DFT results

Calculations on cubic Ni3RhAl8 [Pm-3m] with r2SCAN yield a bulk modulus of 125 GPa.
With WC, we obtain for YCu3P2 [P-1] a density of states within about 0.4 eV of the Fermi level of 0.243 states/eV per atom.
With mTASK, we obtain for monoclinic AuAlS2 [C2/c] a calculated smallest direct gap of 2.482 eV.
With r2SCAN, we obtain for Zn incorporated on the Al sublattice (Zn_Al) in monoclinic ScAlTa2O8 [P2/m] (substituted fraction x = 1/4) a lattice constant a of 4.666 Å, a lattice constant b of 3.074 Å, a lattice constant c of 9.389 Å, a mean distance from the doped site to its 6 nearest neighbours of 2.100 Å and a change in volume per atom of 1.319 %.
Calculations on a (10-10) slab of trigonal HfTaN2 [P-3m1] (7.7 Å thin film) with r2SCAN+SOC yield a surface energy of 1.8 J/m².
Calculations on a (001) film of Ti3SiC (about 12 Å thick (on the ordered crystal's own axes), with Hf for the outermost Ti) with PBEsol yield a mean distance to the nearest neighbour of 2.199 Å, a height between the outermost atoms of 10.98 Å and a distance from a replaced site to the nearest atom of the rest of the film of 2.138 Å.
Calculations on a (100) slab of tetragonal TaP [I41md] (9.9 Å thin film) with r2SCAN+SOC (remark: doubtful: it includes the strain energy of another functional's geometry) yield a surface energy of 2.9 J/m².
With r2SCAN, we obtain for Sn substituting for Si in SiN2 [Pa-3] (1 in 16) a substitution energy of 4.8 eV.
Calculations on rhombohedral Sc4Ir3 [R-3m] with HSE03 yield a density of states within about 0.4 eV of the Fermi level of 0.464 states/eV per atom.
With r2SCAN, we obtain for a (100) slab of tetragonal Sc5Sb4S [I4/mmm] (8.1 Å thin film) a mean distance to the nearest neighbour of 2.777 Å, a distance between the film's outermost nuclei of 6.824 Å and a shortest distance between two atoms of 2.598 Å.
Calculations on monoclinic K4Sc2In2PO7 [Cm] (near pair) with LDA (remark: doubtful: it includes the strain energy of another functional's geometry) yield an interaction energy of the pair (negative for attraction) of -2.092 eV.
With HISS, we obtain for a neutral Mo vacancy (V_Mo) (site 3 of 3) in monoclinic TaW3Mo3N7 [Cm] (periodic cell with 42 atoms) a density of states within about 0.4 eV of the Fermi level of 0.319 states/eV per atom.